DFT results

* β-Ga2O3 in C2/m, Zn-H pair (Zn_Ga–H_i), Ga site type: 4 × O at mean 1.84 Å, spin polarization 1 μB at q = +1 and 0 μB at q = 0: HISS (remark: the host also self-traps holes; such values missed their lab check) vertical photoionization energy (hole release from charge +1) 2.72 eV
* (-111) facet of monoclinic ZrO2 hydroxylated to 4.5 bridging OH sites per nm², band of the O-H stretch of OH bonded to Hf and Zr (one mode per cell) at the reacting site after the step O-HfCl3* + H2O → O-HfCl2(OH)* + HCl (earlier: HfCl4 binds at O-H and loses Cl as HCl), in-plane cell area of 1.3 nm²: r2SCAN+rVV10 (remark: such values missed their lab check in r2SCAN+rVV10; the product may have lower forms) harmonic wavenumber 3738 cm-1, anharmonic wavenumber (Morse estimate) 3550 cm-1, harmonic wavenumber with D in place of H 2719 cm-1
* the reaction TaCp(CO)3* → Ta(CO)3* + (Cp)* on N-terminated ε-TaN(10-11): harmonic transition-state theory on r2SCAN+rVV10//rev-vdW-DF2 (remark: the same calculation in rev-vdW-DF2 missed its lab check on barriers) log10 of the forward rate constant in s⁻¹ (200 °C) 10.2, log10 of the forward rate constant in s⁻¹ (300 °C) 11.0, log10 of the forward rate constant in s⁻¹ (400 °C) 11.5, log10 of the backward rate constant in s⁻¹ (300 °C, per site at unit coverages) 7.4
* bare Ir(111), ordered monolayer of C6H6O (R-OH → RO* + ½ H2, R = phenyl): rev-vdW-DF2 (remark: not checked against measurements; a thicker slab probably binds a little more strongly; a small difference, which magnifies errors; at one density or more, a ring has leant over, and binds through its carbons) reaction energy per added molecule (on going from 3.93 to 4.49 per nm², negative if favourable) 4.2 eV
* an O vacancy with Mg in place of Hf beside it near the interface of amorphous HfO2 on amorphous SiO2, 0.3 Å into the amorphous HfO2 from interface 1: HSE06 (remark: one site in one model) net spin moment (charge state -2) 0.00 μB
* bare Ti-terminated TiN(111), etch step CCl4(g) → CCl (on 3 Ti) + 3 Cl (each on 3 Ti) (CCl4 breaking its C-Cl bond), surface area of 0.93 nm² per cell: r2SCAN+rVV10 (remark: not checked against measurements; its electronic state is in doubt; r2SCAN+rVV10's magnetism here may be an artefact) reaction energy (from the separated reactants to the product) -12.12 eV
* amorphous Ga-Zn oxide (Ga:Zn = 2:1), Ga atom (neighbours O at 1.82, 1.84, 1.88 and 1.89 Å; nearest metal Ga at 2.94 Å; 4.28 Å from the defect) at an O vacancy holding one H (charge 0; as H on metal; the missing O was bonded to 2 Ga and 1 Zn; nearest metals Ga at 1.8 Å, Ga at 2.0 Å, Zn at 2.4 Å, Ga at 3.6 Å and Ga at 3.6 Å): LAK on r2SCAN geometries (remark: a learned potential made the glass; it may ionize in a larger cell; this form is never the stable one in HSE06) net s spin on the atom (in its PAW sphere) 0.005 electrons, net p spin on the atom (in its PAW sphere) 0.004 electrons, net d spin on the atom (in its PAW sphere) 0.001 electrons
* cubic HfC in Fm-3m, Sn-for-C substitution (Sn_C): PBEsol on r2SCAN geometries (remark: not checked against measurements) solution energy (against bulk Sn and diamond) 6.52 eV
* single W adatom on Ir(1 ML, pseudomorphic)/Rh(111): transition-state theory on PBEsol (remark: not checked against measurements; the added element's arrangement is assumed) rate per path of hopping in the easiest direction (25 °C) 220 s⁻¹, rate per path of hopping in the easiest direction (100 °C) 24000 s⁻¹, rate per path of hopping in the easiest direction (250 °C) 5.1e+06 s⁻¹, rate per path of hopping in the easiest direction (400 °C) 9.8e+07 s⁻¹
* wurtzite GaN, B-N pair (B_Ga–N_i), charge +3, Cs symmetry, local vibrational mode: the 3rd highest of 13: r2SCAN isotope shift of the harmonic wavenumber (¹⁵N in place of ¹⁴N at the defect's N) -24.2 cm-1
* Si3H8* → SiH3SiH2* + SiH3* on acac-precovered (2.6 nm⁻²) Co/Si-terminated CoSi(100), 1.56 nm² cell, acac: acetylacetonate: RPBE//rev-vdW-DF2 (remark: the clean surface's cell may differ in width) energy of the transition state less that on the clean surface, both relative to the gas 2.47 eV
* SiO2(101) (α-cristobalite, 4.9 single silanols/nm²), band of the Si-O stretch of O bonded to Hf and Si (mixed with the rock of CH3 bonded to C; one mode per cell) at the reacting site after the step O-HfCl3* + iPrOH → O-HfCl2(OiPr)* + HCl (earlier: HfCl4 binds at O-H and loses Cl as HCl), in-plane cell area of 1.6 nm²: rev-vdW-DF2 (remark: not checked against measurements; the product may have lower forms) infrared intensity (per cell, field normal to the surface) 85 km/mol